First-principles data

[r2SCAN+D3(BJ)] InSeF (No. 12), free-standing 2D crystal, N = 2 layers: ionization energy = 6.31 eV
[HSE06] RbCrSe2(11-20) surface (No. 160), 5.7 Å thick (remark: doubtful: the cell's symmetry or starting geometry may have kept it from a lower structure): ionization energy = 3.81 eV
[HSE06+D3] Sc2CF2 (No. 164), free-standing 2D crystal, N = 2 layers: ionization energy = 5.39 eV
[r2SCAN+SOC] Na6MgSn2(001) surface (No. 12), 9.2 Å thick: ionization energy = 2.80 eV
[HSE06] Al3B2P4As(010) surface (No. 8), 3.6 Å thick: ionization energy = 6.05 eV
[r2SCAN] In5GaAs2Sb4(100) surface (No. 5), 6.7 Å thick: ionization energy = 4.93 eV
[PBEsol] MgHgI2(11-20) surface (No. 166), 10.2 Å thick: ionization energy = 5.48 eV
[HSE06] In2GeTe6(100) surface (No. 15), 12.4 Å thick: ionization energy = 5.07 eV
[HSE06] NaCa3Bi2H(100) surface (No. 71), 9.2 Å thick: ionization energy = 2.88 eV
[LDA] TiGeO4(100) surface (No. 119), 9.3 Å thick: ionization energy = 7.25 eV
[HSE06] In4N3As(11-20) surface (No. 156), 9.2 Å thick: ionization energy = 4.78 eV
[optPBE-vdW] MgZn3Te4, (11-20) film, about 11 Å thick, with Se for the outermost Te: ionization energy = 5.54 eV
[PBEsol] YSO(110) surface (No. 64), 7.7 Å thick: ionization energy = 4.59 eV
[PBEsol] Ba2CaTeO6(110) surface (No. 225), 8.9 Å thick: ionization energy = 5.45 eV
[HSE12s] Al2B4N5P (R3), sheet, 2 layers (remark: doubtful): ionization energy = 6.18 eV
[PBEsol] Cd2HgSSe2(100) surface (No. 119), 8.5 Å thick: ionization energy = 5.55 eV
[MGGAC] cadmium(II) telluride (CdTe) (No. 136), (101) slab, 11.9 Å thick: ionization energy = 6.06 eV; vs expt.: CdTe (F-43m): ionisation energy 5.9 eV (photoemission threshold)
[rVV10] hafnium tungstate (HfW2O8) (No. 164), free-standing 2D crystal, N = 2 layers: ionization energy = 9.03 eV
[HISS] Cu2ZrS3, neutral S vacancy (next to 2 Cu and 2 Zr) in a sheet, 36-atom cell (remark: doubtful): ionization energy = 6.07 eV
[r2SCAN+SOC] ZrNH(110) surface (No. 216), 8.8 Å thick: ionization energy = 4.58 eV
[r2SCAN] Cs3H2F(110) surface (No. 139), 9.2 Å thick: ionization energy = 3.20 eV
[LDA] AlSnO3(10-10) surface (No. 162), 8.6 Å thick: ionization energy = 7.34 eV
[HSE06] AlHfNbO6 (P42nm), (100) surface, 9.3 Å film: ionization energy = 8.75 eV
[N12-SX] Ca2Cu2PAs(11-20) surface (No. 187), 8.1 Å thick: ionization energy = 3.86 eV